## PdNiTe (010) surface (Pnma), 9.4 Å film
PBEsol results
DOS within ~0.2 eV of E_F: 0.574 states/eV per atom

## Rh3In (Pmmn)
r²SCAN+D3(BJ) results
DOS within ~0.2 eV of E_F: 0.961 states/eV per atom

## LuCuIn (P6̄2m)
PBEsol results
remark: doubtful
DOS within ~0.2 eV of E_F: 0.397 states/eV per atom

## Zr₃Au₂In (101) surface (P4/mmm), 12.0 Å film
HSEsol results
DOS within ~0.2 eV of E_F: 0.774 states/eV per atom

## RhPd (0001) surface (P3̄m1), 8.9 Å film
TM results
DOS within ~0.2 eV of E_F: 1.693 states/eV per atom

## Sr₃PdSn₃Bi₂, (10-10) film, about 14 Å thick (on the ordered crystal's own axes)
HSE06 results
DOS within ~0.2 eV of E_F: 0.259 states/eV per atom

## RuNiCuAl2 (I4mm), (100) surface, 4.4 Å film
HSE06 results
DOS within ~0.2 eV of E_F: 0.426 states/eV per atom

## V2CGe (R3m)
HSE12s results
DOS within ~0.2 eV of E_F: 0.410 states/eV per atom
mean magnitude of the group velocity on the Fermi surface: 2.817 10⁵ m/s

## HfZrCS (112̄0) surface (R3m), 6.7 Å film
HISS results
DOS within ~0.2 eV of E_F: 0.314 states/eV per atom

## Co2Ni (I4/mmm)
r²SCAN results
DOS within ~0.2 eV of E_F: 0.821 states/eV per atom
mean magnitude of the group velocity on the Fermi surface: 3.813 10⁵ m/s
spin polarisation in the vicinity of the Fermi level: -70.79 %
maximum local spin moment: 1.880 μB

## Ir₄CuAl₅ (110) surface (P4/mmm), 8.4 Å film
r²SCAN results
DOS within ~0.2 eV of E_F: 0.378 states/eV per atom

## Hf₂VS₄Se₂ (C2/m)
r²SCAN+rVV10 results
DOS within ~0.2 eV of E_F: 0.218 states/eV per atom
spin polarisation in the vicinity of the Fermi level: 73.88 %
maximum local spin moment: 1.178 μB

## MgLaPd₂Ge₂ (101̄0) surface (P3̄m1), 7.5 Å film
v2-sregTM results
DOS within ~0.2 eV of E_F: 0.561 states/eV per atom

## TaCuZn₂ (110) surface (P4mm), 7.9 Å film
r²SCAN results
DOS within ~0.2 eV of E_F: 0.498 states/eV per atom

## Pt₂NiCu₃, (001) film, about 11 Å thick (on the ordered crystal's own axes)
r²SCAN results
DOS within ~0.2 eV of E_F: 0.965 states/eV per atom

## Pd6Ag2B (Fm-3m), (111) surface, 13.9 Å film
HSE12s results
DOS within ~0.2 eV of E_F: 0.196 states/eV per atom